Calculated properties

(10-10) rhombohedral TiNbRu4Al2 surface [R-3m, No. 166], film thickness 6.2 Å | PBEsol | avg. NN distance rNN 2.498 angstrom | film thickness (nucleus to nucleus) 5.052 angstrom | minimum distance between any two atoms 2.370 angstrom
(010) double perovskite MgLa2TiO6 surface, film thickness 11.1 Å | PBEsol | avg. NN distance rNN 2.027 angstrom | film thickness (nucleus to nucleus) 10.26 angstrom | minimum distance between any two atoms 1.830 angstrom
Hf2TiC3 [P-3m1], (10-10) surface, 5.6 Å film | PBE | avg. NN distance rNN 2.080 angstrom | film thickness (nucleus to nucleus) 4.200 angstrom | minimum distance between any two atoms 1.996 angstrom
(010) orthorhombic TiRuO4 surface [Cmmm, No. 65], film thickness 13.2 Å | r²SCAN | avg. NN distance rNN 1.909 angstrom | film thickness (nucleus to nucleus) 12.54 angstrom | minimum distance between any two atoms 1.801 angstrom